DFT results

r²SCAN+rVV10 predicts that Al6N4Te3 (Cm) (no spin) has a formation energy of -1.0 eV/atom.
DFT (r2SCAN) gives Al1 La1 Mn3 N4 (#84) a formation energy of -1.0 eV/atom.
r²SCAN+U predicts that Ca1 O4 Ti2 (#63) has a formation energy of -3.3 eV/atom.
r²SCAN+rVV10 gives Co1 Ge1 N1 S2 (#12) a formation energy of -0.2 eV/atom.
DFT (r2SCAN) predicts that La2MgGeO6 (P-1) has a formation energy of -3.1 eV/atom.
DFT (r2SCAN) predicts that Ba2 Nb5 O9 (#123) has a formation energy of -2.8 eV/atom.
r²SCAN+rVV10 predicts that C1 Cu1 Nb1 O5 (#2) has a formation energy of -1.8 eV/atom.
DFT (r2SCAN) predicts that perovskite ScCrO3 has a formation energy of -3.1 eV/atom.